{"formula": "(2×2)-O/Ru(0001) (0.25 ML, hcp hollow)", "case": "C atom (bonded to 3 H and F) of intact adsorbed CH3F, coverage 0.99 per nm²", "xc": "RPBE ΔSCF on r2SCAN+rVV10 geometries", "remark": "its lab check passed, but had no case like this", "BE(C 1s) relative to the Fermi edge with single-line experimental calibration [eV]": 286.72}